## gas-phase ligand exchange between Sb(N(CH3)2)3 and AlH3 yielding SbH(N(CH3)2)2 and AlH2(N(CH3)2)
PBE0-D3(BJ)//ωB97X-D3(BJ) results
remark: not checked against measurements; the saddle lies below the separated products
activation enthalpy at 298 K (from separated reactants, singlet path): -95.8 kJ/mol

## (2×1) O/W(110) surface (1/2 ML O in 3-fold hollows) with an additional 10.6 adsorbed Cl per nm², 1.13 nm² surface cell
r²SCAN+rVV10 results
remark: a rebuilt layer, which a real surface needn't reach
number of broken back bonds in the cell: 9

## ZrN (space group Fm-3m), Ru on Zr's site at the coherent twin boundary through the cations on (111)
DFT-r2SCAN results
remark: not checked against measurements; the reference site may not be converged; a lower structure may be missing
segregation energy (on the site nearest the fault plane, negative if bound): -0.329 eV
change in the fault energy per 1% of sites (estimated for a dilute random solution): 5.1 mJ/m²

## ordered Mg0.125Zn0.875Se (space group F-43m, #216), point defect As(Mg), ordered alloy, under the most favorable growth conditions for the defect, Δμ_As = 0 eV and Δμ_Mg = -2.71 eV relative to the elemental phases
r²SCAN with HSE06 band edges results
remark: the defect may not keep this charge in a larger cell; an unsure finite-size correction; not checked against measurements
formation energy with Fermi level at valence band top (charge +3): 0.08 eV

## perovskite SrZrO3 with 1 Bi for Sr and 1 Na for Sr in 8 formula units, lowest arrangement found, stress-free, space group P1, pseudocubic axes a ≤ b ≤ c
r²SCAN+rVV10 results
remark: not checked against measurements; functionals give different space groups; the cell is polar, so this may be a frozen ferroelectric's response; includes local shifts around the defects
ionic polarization from formal charges: 8.9 μC/cm²

## gaseous GaCl2(SMe), name: dichloro(methanethiolato)gallium
binary-encounter-Bethe (BEB) theory on G0W0 levels//ωB97X-D3(BJ) results
remark: not checked against measurements
electron energy at the peak of the ionization cross section: 70 eV

## the reaction Si2Cl6* → SiCl2SiCl3* + Cl* on Co/Si-terminated CoSi(100) precovered with 20.5 Co per nm², 1.17 nm² cell
RPBE//rev-vdW-DF2 results
remark: it may split as it lands; further bonds break past the saddle; the reactant is unbound in this method, so this means little
activation barrier from the adsorbed reactant: 0.30 eV

## Br-substituted In2O3 (Ia-3, 4.17% of the O sublattice, dopant concentration 1.9×10²¹ cm⁻³), neutral dopants in a periodic supercell, undoped r2SCAN lattice parameters, without SOC
DFT-r2SCAN results
remark: not checked against measurements
number of free electrons per dopant: 1

## In-Ga-O in the amorphous phase (In:Ga at. ratio 2:1), O atom (bonded to 2 In and 1 Ga at 1.80 to 2.23 Å), undefected host, quenched structure no. 4
LAK on r²SCAN geometries results
remark: such values missed their lab check; a learned potential made the glass
quadrupole coupling C_Q of ¹⁷O: -4.74 MHz

## clean Co(0001) surface, surface Co atom (bonded to 9 Co, and to Sn of the adsorbate; level with the adsorbate-free surface's top heavy atom; one of 2 alike) beside reacted SnCl4 (split into Sn (on Co) and 4 × Cl (on Co)), coverage 1.19 × 10¹⁴ cm⁻²
RPBE ΔSCF on r²SCAN+rVV10 geometries results
remark: its lab check passed, but had no case like this; its calibration, in a metal, may not carry over; other products may be lower; about the mean of a spin-split line
core-level Co 2p3/2 binding energy (from the Fermi level, calibrated to one measured line): 778.17 eV

## product complex of the gas-phase abstraction Ni(tmeda)Cl2 + O → Ni(CH3N(CH3)CH2CHN(CH3)CH3)Cl2 + OH, triplet; tmeda: tetramethylethylenediamine
ωB97X-D3(BJ) results
C-H distance (bond that the reaction breaks): 4.18 Å
C-H Mayer bond order (bond that the reaction breaks): 0.00
O-H distance (bond that the reaction forms): 0.96 Å
O-H Mayer bond order (bond that the reaction forms): 0.98

## reaction PtCl2(CO)2* → PtCl2(CO)* + CO* on Si-terminated PtSi(011) (axes b < a < c) precovered with 3.8 CH3 per nm², surface cell area 1.58 nm²
RPBE//rev-vdW-DF2 results
remark: only an estimate, as no saddle converged; the clean surface's value is doubtful; further bonds break past the saddle
energy of the transition state less that on the clean surface, both relative to the gas: 0.62 eV

## gallium nitride (GaN), F(N)–Sc(Ga) center, M_tot = 1 μ_B at q = +1, M_tot = 0 μ_B at q = 0
DD-r²SCAN results
remark: one charge is never the lowest (negative U); it has rearranged away from the named sites
transition level above valence band (+1/0): 2.71 eV
transition level below conduction band (+1/0): 0.98 eV

## β-Si3N4(0001) with NH2 at 6.0 × 10¹⁴ cm⁻² and NH at 6.0 × 10¹⁴ cm⁻², reaction N-Zr(NH2)(NMe2)2* + NH3 → N-Zr(NH2)2(NMe2)* + HNMe2 (co-reactant's ligand exchange; following N-H* + Zr(NMe2)4 → N-Zr(NMe2)3* + HNMe2 and then N-Zr(NMe2)3* + NH3 → N-Zr(NH2)(NMe2)2* + HNMe2; the grafted Zr is bonded to one NH and one NH2 of the surface), 1.50 nm² supercell
transition-state theory on r²SCAN+rVV10 results
remark: this method missed its lab check on barriers; the products lie above the transition state
log10 of the rate constant of crossing the barrier in s⁻¹ (from the adsorbed state, 300 °C): 6.9
log10 of the rate constant of crossing the barrier in s⁻¹ (from the adsorbed state, 400 °C): 7.9

## the reaction CH3CH(CH3)OH* → CH3C(CH3)OH* + H* on Rh(111) precovered with 2.5 Me-amd per nm², 1.57 nm² cell, Me-amd: N,N'-dimethylacetamidinate
harmonic transition-state theory on RPBE//rev-vdW-DF2 results
remark: any barrier to entering the layer is left out; may be too fast, as any rise to the separated fragments isn't counted
log10 of the reaction probability per collision from the gas (300 °C, if the layer doesn't block it): -22.3

## bare bixbyite In2O3(111), O atom (bonded to C, and to In of the surface; accepting an H bond from O) of intact adsorbed hexafluoroacetylacetone (enol), coverage 0.56 per nm²
PBEsol ΔSCF on r²SCAN+rVV10 geometries results
remark: its lab check passed, but had no case like this
core-level O 1s binding energy (from the vacuum level of the adsorbate-free surface, calibrated to one measured line): 536.78 eV
core-level O 1s binding-energy shift (relative to the substrate's own line): 1.68 eV